We ran HSE06 on r2SCAN geometries on an O atom (bonded to 1 In, 1 Ga and 2 Zn; 2.80 Å from the defect) at interstitial H (charge -1; as a hydroxyl; nearest metals Ga at 2.3 Å, Ga at 2.4 Å, Ga at 2.7 Å, Zn at 2.7 Å and Zn at 2.7 Å) in amorphous InGaZnO4 (remark: such values missed their lab check; a learned potential made the glass; the structure isn't a minimum in HSE06; it may ionize in a larger cell; metals trap two of the electrons, and in HSE06 such forms are almost never as stable as charge +1; includes a lasting rearrangement of the glass) and found that its quadrupole coupling C_Q of ¹⁷O is -2.48 MHz.